Computed values

Task: estimate the HSE06 hybrid DFT result for a nearest-neighbor Ca<sub>La</sub>–Mg<sub>Al</sub> pair in rhombohedral LaAlO<sub>3</sub> (remark: a level of Ca_La–Mg_Al may be missing).
Answer: binding energy of the complex (positive means attraction) for Fermi level in the middle of the gap -0.15 eV and binding energy of the complex (positive means attraction) for Fermi level at the conduction band minimum -0.15 eV

Task: estimate the HSE06 hybrid DFT result for electrons in SmIr3B2 [P6/mmm].
Answer: maximum power factor per unit relaxation time (PF/τ) at 300 K 0.88 ×10¹⁰ W/(m K² s), maximum power factor per unit relaxation time (PF/τ) at 600 K 3.7 ×10¹⁰ W/(m K² s) and maximum power factor per unit relaxation time (PF/τ) at 900 K 9.1 ×10¹⁰ W/(m K² s)

Q: What does r²SCAN+rVV10 with HSE06 band edges give for Fm-3m PbSe(110) with a Cmc2<sub>1</sub> Mg<sub>2</sub>PN<sub>3</sub>(100) overlayer (remark: this method missed its lab check)?
A: The conduction-band offset (Mg<sub>2</sub>PN<sub>3</sub> minus PbSe) is 4.10 eV.

Q: What does r²SCAN+rVV10 with HSE06 band edges give for Mn on Zn's site in Cd4ZnTe5 [R3m] (in the growth that favours it most)?
A: The charge-state 0 formation energy (E<sub>F</sub> at the VB maximum) is -0.06 eV.

Q: What does r2SCAN meta-GGA give for Ti<sub>6</sub>PtZn [Pm-3] (remark: With all its spins parallel, the crystal lies 5.3 meV per spin above this order in r2SCAN, which is far more than in the model. So its spins don't follow the model, and none of these values can be relied on)?
A: The θ<sub>CW</sub> is 131 K.

Task: estimate the r2SCAN meta-GGA result for a neutral Ta vacancy in Ag2Ta4O11 [R-3c] (site 6b at 0 0 0, Ta-rich) (remark: ends as Ag on Ta's site beside a vacancy of Ag).
Answer: ΔM<sub>tot</sub> 1 μ_B

Q: What does r2SCAN meta-GGA give for Y<sub>3</sub>ZnGe<sub>2</sub> [Pnma]?
A: The energy above the convex hull is 51 meV per atom, the DOS(E<sub>F</sub>) is 0.40 per eV per atom and the γ<sub>bare</sub> is 5.64 mJ/(mol K²).

Q: What does r²SCAN+rVV10 give for the P6<sub>3</sub>/mmc CuS(0001)/Cmcm BaPd(010) interface?
A: The separation work is 1.59 J m⁻², the shortest distance across the interface is 3.00 Å and the CPD is 3.44 eV.

Q: What does r2SCAN meta-GGA give for the 197Au nuclear gamma resonance (NGR) spectrum of Ba<sub>3</sub>Au [Pnma]?
A: The Mössbauer quadrupole splitting of gold is 2.14 mm/s, the V<sub>zz</sub> at the Au nucleus is 20.1 ×10²¹ V/m² and the electric field gradient asymmetry η at the gold nucleus is 0.20.

Task: estimate the r²SCAN with spin–orbit coupling result for holes in ZnSb2 [P21/c] (remark: The undoped crystal's own electrons and holes change the coefficient by 10 μV/K or more up to 10¹⁸ per cm³ at 600 K and up to 10¹⁹ at 900 K, and the second set's often at heavier doping and lower temperature too. Those values hang on the gap, and on giving electrons and holes the same relaxation time. r2SCAN usually makes a gap too narrow. HSE06 gives these bands a gap of 0.80 eV).
Answer: Seebeck coefficient at 300 K and a carrier concentration of 1e+21 cm⁻³ 18 uV/K

Task: estimate the r2SCAN meta-GGA result for Y<sub>2</sub>HfIr<sub>4</sub>Ga<sub>3</sub> [P-4m2].
Answer: C<sub>44</sub> 10.7 GPa

Q: What does r2SCAN meta-GGA give for La<sub>5</sub>Ni [Cmcm]?
A: The average net Bader charge per La atom is 0.31 e and the average net Bader charge per Ni atom is -1.55 e.

Q: What does r²SCAN with HSE06 band edges give for the Zn<sub>i</sub> defect in BaZn<sub>2</sub>O<sub>3</sub> [Immm] (growth conditions most conducive to defect formation)?
A: The midgap formation energy is 2.39 eV.

Task: estimate the r²SCAN with HSE06 band edges result for the Pt<sub>Ge</sub> defect in zinc-blende Ge<sub>0.5</sub>Si<sub>0.5</sub> (growth conditions most conducive to defect formation).
Answer: charge-state 0 formation energy (E<sub>F</sub> at the VB maximum) 1.55 eV and charge-state -1 formation energy (E<sub>F</sub> at the VB maximum) 2.31 eV

Q: What does HSE06 with spin–orbit coupling give for hole carriers in β-CdP<sub>2</sub> [P4<sub>3</sub>2<sub>1</sub>2]?
A: The Seebeck coefficient at 600 K and a carrier concentration of 1e+18 cm⁻³ is 700 uV/K, the Seebeck coefficient at 600 K and a carrier concentration of 1e+19 cm⁻³ is 502 uV/K, the Seebeck coefficient at 600 K and a carrier concentration of 1e+20 cm⁻³ is 306 uV/K and the Seebeck coefficient at 600 K and a carrier concentration of 1e+21 cm⁻³ is 127 uV/K.

Task: estimate the HSE06 with spin–orbit coupling result for LaTeCl [P4/nmm].
Answer: thermopower S (undoped, a direction, 600 K) -179 uV/K, thermopower S (undoped, a direction, 900 K) -152 uV/K, intrinsic Seebeck coefficient along the c axis at 600 K -180 uV/K and intrinsic Seebeck coefficient along the c axis at 900 K -139 uV/K

Task: estimate the r2SCAN meta-GGA result for the 193Ir nuclear gamma resonance (NGR) spectrum of Li<sub>2</sub>IrPtCd<sub>2</sub>In<sub>2</sub> [P-4m2].
Answer: Mössbauer quadrupole splitting of iridium -0.19 mm/s, V<sub>zz</sub> at the Ir nucleus -1.23 ×10²¹ V/m² and electric field gradient asymmetry η at the iridium nucleus 0.00

Q: What does r²SCAN+rVV10 give for TlAg2AuBr6 [P1]?
A: The V<sub>zz</sub> at the Au nucleus is -3.52 ×10²¹ V/m², the electric field gradient asymmetry η at the gold nucleus is 0.47, the magnitude of the Au quadrupole coupling constant is 46.5 MHz and the max. NQR freq. (Au) is 24.1 MHz.

Q: What does r²SCAN+rVV10 give for Pn-3m Cu2O(110) on F-43m CdS(110)?
A: The interface dipole Δ is -0.58 eV.

Task: estimate the HSE06 with spin–orbit coupling result for hole carriers in YAsTe [Pnma].
Answer: Seebeck coefficient at 900 K and a carrier concentration of 1e+21 cm⁻³ 8 uV/K

Task: estimate the r2SCAN meta-GGA result for CrIr<sub>2</sub>Al<sub>8</sub> [Immm].
Answer: V<sub>zz</sub> at the Ir nucleus -16.1 ×10²¹ V/m² and electric field gradient asymmetry η at the iridium nucleus 0.69

Task: estimate the r2SCAN meta-GGA result for Mo<sub>4</sub>Cr [I4/m].
Answer: site-averaged Cr spin moment (incl. induced contributions) 0.82 μ_B

Task: estimate the r²SCAN with HSE06 band edges result for the v<sub>V</sub> defect in alpha-Mg<sub>2</sub>V<sub>2</sub>O<sub>7</sub> [P2<sub>1</sub>/c] (Wyckoff position 4e (0.36, 0.74, 0.03), at the chemical potential limit most favorable to the defect) (remark: further charges may be stable).
Answer: charge-state +3 formation energy (E<sub>F</sub> at the VB maximum) 2.16 eV

Q: What does r2SCAN meta-GGA give for Y4Au2O [P21/m]?
A: The spin polarisation of the current is 8 %.

Task: estimate the r²SCAN+rVV10 with HSE06 band edges result for the V<sub>H</sub> defect in BaSn<sub>2</sub>O<sub>2</sub>(OH)<sub>2</sub> [P2<sub>1</sub>/m] (2e (0.7, 0.25, 0.78), μ<sub>i</sub> from equilibrium with the host's decomposition phases) (remark: further charges may be stable).
Answer: midgap formation energy 1.10 eV

Q: What does r2SCAN meta-GGA give for Fe<sub>4</sub>Rh<sub>15</sub>Ir [P4/mmm]?
A: The V<sub>zz</sub> at the Ir nucleus is -2.95 ×10²¹ V/m², the electric field gradient asymmetry η at the iridium nucleus is 0.00, the magnitude of the Ir quadrupole coupling constant is 58.3 MHz and the max. NQR freq. (Ir) is 29.1 MHz.

Task: estimate the r²SCAN with spin–orbit coupling result for CrHfSe<sub>4</sub> [P2/m].
Answer: μ<sub>orb</sub> of Cr (spins ∥ b) -0.004 μ_B and Cr orbital moment for magnetization along [3 0 −4] -0.002 μ_B

Task: estimate the r2SCAN meta-GGA result for the 197Au nuclear gamma resonance (NGR) spectrum of La<sub>6</sub>Ag<sub>5</sub>Au [Cmmm].
Answer: Mössbauer quadrupole splitting of gold 0.16 mm/s, V<sub>zz</sub> at the Au nucleus 1.47 ×10²¹ V/m² and electric field gradient asymmetry η at the gold nucleus 0.27

Task: estimate the r²SCAN+rVV10 result for Li<sub>2</sub>HgPdBr<sub>6</sub> [P1].
Answer: V<sub>zz</sub> at the Hg nucleus -41.0 ×10²¹ V/m², electric field gradient asymmetry η at the mercury nucleus 0.07, magnitude of the Hg quadrupole coupling constant 383 MHz and max. NQR freq. (Hg) 192 MHz

Q: What does HSE06 with spin–orbit coupling give for electrons in CuC2N3 [Cmcm]?
A: The maximum S²σ/τ at 600 K for abs(S) ≥ 100 μV/K is 20 ×10¹⁰ W/(m K² s) and the maximum S²σ/τ at 900 K for abs(S) ≥ 100 μV/K is 42 ×10¹⁰ W/(m K² s).

Task: estimate the HSE06 with spin–orbit coupling result for GaSb/In0.125Al0.875As0.25Sb0.75 on GaSb(001).
Answer: conduction-band offset (In<sub>0.125</sub>Al<sub>0.875</sub>As<sub>0.25</sub>Sb<sub>0.75</sub> minus GaSb) 0.403 eV

Q: What does r2SCAN meta-GGA give for the 189Os nuclear gamma resonance (NGR) spectrum of La<sub>5</sub>Os<sub>2</sub>O<sub>12</sub> [C2/m]?
A: The quadrupolar coupling constant at the Os nucleus is -27.81 mm/s, the V<sub>zz</sub> at the Os nucleus is -39.0 ×10²¹ V/m² and the electric field gradient asymmetry η at the osmium nucleus is 0.88.